TaMo3S7Te (P3m1), neutral Ta interstitial, 36-atom cell, from the pure elements | rVV10 | defect formation enthalpy ΔH_f 1.98 eV
orthorhombic Cd3 S3 Se1 Zn1 (#38), neutral Cd(i), 32-atom cell, from the pure elements | r²SCAN | defect formation enthalpy ΔH_f 2.30 eV
Pb3SSe2 (P21/m), neutral Se vacancy (site 2 of 2), 24-atom cell, from the pure elements | LDA | defect formation enthalpy ΔH_f 2.42 eV
triclinic C3 Si4 Sn3 (#1), neutral V(C) (site 3 of 3), 30-atom cell, from the pure elements | HSE06 (remark: doubtful: it includes the strain energy of another functional's geometry) | defect formation enthalpy ΔH_f 0.94 eV
TlMo2O2Cl7 (P-1), neutral Tl-on-Mo antisite (5-fold site), 24-atom cell, from the pure elements | GGA-PBEsol | defect formation enthalpy ΔH_f 4.64 eV
In2Al4N5As (P3m1), neutral Al vacancy (site 2 of 4), 48-atom cell, from the pure elements | PET-OMat-S (machine-learned potential) | defect formation enthalpy ΔH_f 0.52 eV
trigonal As2 Cu1 Hf6 (#157), neutral V(Hf) (11-fold site), 27-atom cell, from the pure elements | r²SCAN | defect formation enthalpy ΔH_f 2.98 eV
Y2NiCuC (P4/mmm), neutral C-on-Ni antisite, 30-atom cell, from the pure elements | r²SCAN | defect formation enthalpy ΔH_f 1.77 eV
rhombohedral In4 Pd3 Pt1 (#146), neutral Pd(i), 32-atom cell, from the pure elements | GGA-PBEsol | defect formation enthalpy ΔH_f 2.23 eV
HfZrCGe (P-6m2), neutral C vacancy, 32-atom cell, from the pure elements | GGA-PBEsol | defect formation enthalpy ΔH_f 3.20 eV
monoclinic Ge2 Si1 (#5), neutral V(Ge) (site 2 of 4), 24-atom cell, Si-rich | N12 (remark: doubtful: it includes the strain energy of another functional's geometry) | defect formation enthalpy ΔH_f 2.33 eV
tetragonal Mg4 Ni1 Rh1 (#123), neutral Mg(Rh), 24-atom cell, from the pure elements | r²SCAN | defect formation enthalpy ΔH_f 1.48 eV